First-principles data

Task: estimate the DFT-HSE06 result for monoclinic ScAl<sub>3</sub>N<sub>4</sub> in Cm, #8.
Answer: calculated E<sub>gap</sub> 5.0 eV

Task: estimate the DFT-HSE06 result for trigonal LaPdSbO<sub>6</sub> in P312, #149.
Answer: calculated E<sub>gap</sub> 3.5 eV